With rev-vdW-DF2, we obtain for substitutional Nb at the Co site 2.1 Å below the Al/Co-terminated CoAl(110) surface (remark: this method missed its lab check on pure metals; run without spin, though it may be magnetic) a substitution energy of Nb for Co relative to solid Nb and ferromagnetic bulk Co of 1.28 eV and a segregation energy ΔE_seg referenced to a like site 4.1 Å beneath the surface (negative values favour this site) of -1.48 eV.
With RPBE, we obtain for Si lattice diffusion in bcc W (remark: the same calculation in r2SCAN missed its lab check) a diffusion barrier of the Si_WV_W pair of 1.79 eV.
Calculations on one impact of a neutral 25 eV H atom on free monolayer of h-BN (incident along the normal, aimed at a point 0.1 Å from the highest B atom, on a line that passes 0.10 Å from B at the top and 1.38 Å from N at the top, slab at 0 K, at the moment of the greatest force on the projectile) with r2SCAN+rVV10 on r2SCAN geometries (remark: not checked against measurements; one trajectory, not a mean) yield a potential energy change ΔE_pot from the resting slab and far-off projectile of 22.76 eV.
With HSE06, we obtain for V_O near the interface of orthorhombic HfO₂ with its (100) face on amorphous SiO₂ (d = 3.3 Å from interface 2 into a-SiO₂, local coordination 2 × Si) (remark: one site in one model; this method missed its lab check) a (+2/0) charge transition level above the VBM of orthorhombic HfO₂ of 1.53 eV, a (+2/0) transition level below the conduction band minimum of orthorhombic HfO₂ of 4.51 eV, a (+2/0) charge transition level above the VBM of amorphous SiO₂ of 2.00 eV and a separation between the amorphous SiO₂ conduction-band edge and the +2/0 trap level, EC − Et of 5.47 eV.
With r2SCAN-D4//ωB97X-D3(BJ), we obtain for the entrance-channel complex of the protolysis Al(CH₃)₃(g) + CH₃C(O)OH(g) → Al(CH₃C(O)O)(CH₃)₂(g) + CH₄(g) (singlet state) (remark: not checked against measurements) a relative enthalpy at 298 K (vs. separated reactants) of -97.3 kJ mol⁻¹.
Calculations on TiSi2 (space group P6222) (C40 structure, in shear on (11-21) along [-12-1-3], other stresses relaxed) with r²SCAN yield a τ_true at shear strain γ = 21% of 15.6 GPa, a τ_true at shear strain γ = 24.5% of 16.5 GPa, a τ_true at shear strain γ = 26.2% of 16.5 GPa and a τ_true at shear strain γ = 28% of 14.6 GPa.
Calculations on an O atom (neighbours Ga at 1.83 Å (which has 5 O), Ga at 1.92 Å (5 O), In at 2.27 Å (6 O), In at 2.50 Å (6 O)) in amorphous InGaZnO_x (In/Ga/Zn molar ratio 1/2/1) (pristine structure from quench run 7, 1 eV line broadening, absolute energy scale set by the measured peak of ZnO) with r2SCAN with half a core hole (remark: such values missed their lab check; a learned potential made the glass) yield an O K-edge absorption onset at a cross section of 0.25 Mb of 532.12 eV, a center of gravity of the O K-edge absorption from 528 to 548 eV of 539.12 eV, a position of the 1st of 4 absorption peaks at the O K edge of 534.2 eV, an energy of the 2nd of 4 maxima in the oxygen K-edge X-ray absorption spectrum of 536.6 eV, a hν at O K-edge XAS peak 3 of 4 of 539.0 eV and an O K-edge XAS peak position (4th of 4 peaks) of 541.2 eV.
With ωB97X-D3(BJ), we obtain for gaseous Ti(NHtBu)(OMe)3 (name: (tert-butylamido)trimethoxotitanium) a Hirshfeld charge of the titanium atom of 0.61 e, a Hirshfeld charge on the t-butylamido ligand of -0.08 e, a minimum Hirshfeld charge of any OMe ligand of -0.19 e and a highest net Hirshfeld charge of any OCH3 ligand of -0.16 e.
Calculations on an I atom (bonded to Hf, and to Hf of the surface; I-Hf 2.95 Å, I-surface Hf 3.03 Å) of intact adsorbed HfI4 on bare monoclinic HfO2(-111) (coverage 0.76 per nm²) with r2SCAN ΔSCF on r2SCAN+rVV10 geometries (remark: its lab check passed, but had no case like this) yield an EB(I 3d5/2) (adsorbate-free surface E_vac = 0, calibrated to one experimental line) of 624.53 eV.
With r²SCAN, we obtain for Mnᵢ diffusion in zinc-blende silicon carbide (path: the lowest for long-range travel, charge +1) (remark: a change of spin could lower the barrier; not checked against measurements) an activation energy for migration under hydrostatic strain, volume change -1.5% of 2.587 eV, an activation energy for migration under hydrostatic strain, volume change +1.5% of 2.260 eV, a lowest migration barrier over all orientations under -2% biaxial strain in the (001) plane of 2.646 eV, a lowest migration barrier over all orientations under +2% biaxial strain in the (001) plane of 2.083 eV, a minimum hopping barrier among orientations at ε = -1% under uniaxial stress σ ∥ [110] of 2.386 eV and a minimum hopping barrier among orientations at ε = +1% under uniaxial stress σ ∥ [110] of 2.221 eV.
Calculations on H₃O⁺-assisted hydrolysis of Si(OSiH₃)₂(OH)–OH (a cluster mimicking SiO₂) at the Si–O bond in water (extra explicit waters: 3, etchant: 1 M, mechanism: associative) with ωB97M-V/SMD//B3LYP-D4 (remark: this method missed its lab check; the change with temperature is unreliable; probably too high, as the hydronium must stay beside the bond) yield an overall free-energy barrier ΔG‡ (80 °C, largest climb from the reactants or any earlier minimum) of 82.4 kJ mol⁻¹, a log10 k (Eyring, per bond, k in s⁻¹, 80 °C, 1 M etchant) of 0.7, an overall free-energy barrier ΔG‡ (160 °C, largest climb from the reactants or any earlier minimum) of 97.4 kJ mol⁻¹ and a log10 k (Eyring, per bond, k in s⁻¹, 160 °C, 1 M etchant) of 1.2.
Calculations on an O atom (bonded to 1 Al at 2.01 Å, 1 Ti at 2.03 Å and 2 Hf at 2.09 to 2.12 Å; 2.4 Å from the defect's centre; 1.5 Å into the monoclinic HfO2(001) from the electrode's outer plane) at interstitial H (1.8 Å into the monoclinic HfO2(001) from the electrode's outer plane) in a stack of monoclinic-phase HfO₂(001) capacitor with Ti₃AlC(001) electrodes with LAK ΔSCF on r2SCAN geometries (remark: atoms' shifts narrowly missed their lab check; one small model of the interface; the stack's own moments are left out; the shift's zero is unsure by a few tenths of an eV) yield an O 1s CLS vs. the average BE 3–5.5 Å from the metal in defect-free m-HfO₂(001) of -0.52 eV.
With r2SCAN+rVV10, we obtain for the etch step (*O)3SiF + HF(g) + H2O(g) → (*O)2SiF2 + *OH + H2O(g) (HF breaking the Si-O back bond, with H2O as the proton's relay; biaxially strained by -2%) on α-cristobalite SiO₂(101) surface with 4.9 single silanols/nm² (cell area 1.57 nm²) a Si–F distance of the newly created bond at the product geometry of 1.58 Å and an O–H distance of the newly created bond at the product geometry of 0.97 Å.
Calculations on an O atom (bonded to 2 In and 2 Zn; 2.80 Å from the defect) at an O vacancy holding one H (charge -1; as H on metal; the missing O was bonded to 2 In and 2 Zn; nearest metals Zn at 1.8 Å, In at 1.8 Å, Zn at 2.3 Å, In at 2.3 Å and Zn at 3.3 Å) in amorphous In-Zn oxide (In:Zn = 2:1) with LAK on r2SCAN geometries (remark: such values missed their lab check; a learned potential made the glass; the structure isn't a minimum in HSE06; it may ionize in a larger cell; metals trap two of the electrons, and in HSE06 such forms are almost never as stable as charge +1) yield a ¹⁷O NMR quadrupolar coupling parameter C_Q of -1.58 MHz.
Calculations on Al on Zr's site next to Al on Zr's site in HfZrO4 (space group Pc) (polar orthorhombic phase, Hf and Zr in alternate (001) planes, charge -1, spin 1/2, about C1 symmetry, nucleus: Al with 5 O at 1.86 to 2.20 Å, part of the defect, 2.74 Å from the atom with the most spin) with HSE06 (remark: this charge is never the stable one) yield a quadrupole coupling constant CQ(²⁷Al) of 6.81 MHz, a nuclear quadrupole coupling asymmetry η of 0.33, a net spin within the atom's Voronoi cell of -0.002 electrons, a s-projected spin magnetization within the atom's PAW sphere of -0.001 electrons and a p-orbital spin population in the atom's PAW sphere of -0.001 electrons.
Calculations on a random atom in amorphous In-Ga-Zn oxide (In:Ga:Zn = 1:3:6) (defect-free) with LAK ΔSCF on r2SCAN geometries (remark: not checked against measurements; a learned potential made the glass) yield a relative O 1s binding energy (O mean in the defect-free film set to zero), mean across the 9 sites with 1 Ga + 2 Zn coordination of -0.16 eV, a relative O 1s binding energy (O mean in the defect-free film set to zero), mean across the 9 sites with 1 Ga + 3 Zn coordination of 0.00 eV, a relative O 1s binding energy (O mean in the defect-free film set to zero), mean across the 3 sites with 1 In + 2 Ga coordination of 0.29 eV, an avg. ΔBE(O 1s) (6 sites bonded to 1 In + 1 Ga + 1 Zn, vs. mean O BE of the defect-free film) of -0.10 eV, an avg. ΔBE(O 1s) (7 sites bonded to 1 In + 1 Ga + 2 Zn, vs. mean O BE of the defect-free film) of -0.05 eV and a relative O 1s binding energy (O mean in the defect-free film set to zero), mean across the 3 sites with 1 In + 2 Zn coordination of -0.75 eV.
Calculations on a surface O atom (bonded to 2 Ga, and to Sn of the adsorbate; 1.6 Å below the adsorbate-free surface's top heavy atom) beside the adsorbed product of the step O-Sn(NMe2)3* + H2O → O-Sn(NMe2)2(OH)* + HNMe2 (earlier: Sn(NMe2)4 binds at O-H and loses NMe2 as HNMe2) on a-InGaZnO₄ (6.9 OH/nm²) (adsorbed at an areal density of 0.86/nm²) with r2SCAN on r2SCAN+rVV10 geometries (remark: one small patch, and a learned potential made the glass; the surface is metastable, as it has a lower form; the product may have lower forms) yield a net Bader charge of the oxygen atom in the ground state of -1.29 e and a final-state Bader charge of O, including the core-hole charge of -0.79 e.
With r²SCAN, we obtain for a Si dangling-bond center (•Si≡N3) with its Si replaced by B near the interface between SiO₂ and the underlying Si₃N₄ (z = 6.8 Å into amorphous Si₃N₄, with z = 0 at interface 1) (remark: one site in one model; a metastable level in HSE06; the carrier is trapped on other atoms nearby; the same calculation in HSE06 missed its lab check) a (-1/-2) charge transition level above the VBM of amorphous Si₃N₄ of 1.96 eV.
With GGA-PBEsol, we obtain for a 4-atom zinc cluster adsorbed on θ-TaN(0001) whose next N sites are all filled by NH (prior to any reaction with the substrate) (remark: the same calculation in r2SCAN+rVV10 missed its lab check; a larger cell may hold a lower, longer shape; an idealized termination) a heaped or upright minus flat-lying energy difference of -0.64 eV.
Calculations on the transition state of the gas-phase ligand exchange RhCl3 + Si(CH3)3(N(CH3)2) → Rh(N(CH3)2)Cl2 + SiCl(CH3)3 (along the triplet reaction coordinate) with ωB97X-D3(BJ) yield a d(Si–Cl) of the forming bond of 2.26 Å and a Mayer bond order between the bond-forming Si and Cl atoms of 0.68.
With r2SCAN+rVV10, we obtain for the reaction Cu* + TMEDA(g) → Cu(TMEDA)* (TMEDA = tetramethylethylenediamine) at a top Cu atom (originally bonded to 3 Br) on CuBr(110) facet (1.78 nm² supercell) (remark: not checked against measurements; the whole slab distorted, so it may not be the real surface) a ΔE_rxn for the ligand-uptake step of -1.42 eV.
Calculations on an I atom (bonded to Co and Si of the surface) of reacted HfI4 (split into HfI3 (on Co and Si) and I (on Co and Si)) on clean CoSi₂(111) with the surface stacking sequence Si/Co/Si (adsorbed at an areal density of 0.91/nm²) with PBEsol ΔSCF on r2SCAN+rVV10 geometries (remark: its lab check passed, but had no case like this; other products may be lower) yield an I 3d5/2 binding energy (referenced to the Fermi level, calibrated to one measured line) of 619.37 eV.
With DD-PBE0 on HSE06 geometries, we obtain for Zn on Ga's site next to Zn on Ga's site in wurtzite GaN (space group P63mc) (charge -1, spin 1/2, about Cs symmetry, nucleus: Ga with 4 N at 1.93 to 1.95 Å, 1.93 Å from the atom with the most spin) (remark: the isotropic part lacks core polarization) a ⁶⁹Ga isotropic hyperfine coupling of -77.3 MHz and a ⁶⁹Ga anisotropic hyperfine parameter b (A∥ = a + 2b) of -1.73 MHz.
With PBEsol + Kubo-Greenwood, we obtain for randomly distributed P_Al substitutional defects in RuAl (ruthenium aluminide) (space group Pm-3m) (concentration 12% on the aluminum sublattice, 6.1 per 100 sites overall, frozen ions, orientationally averaged) a residual electrical resistivity of 9.6 μΩ·cm and a ratio of residual resistivity ρ0 to defect content of 1.6 μΩ cm per % of sites.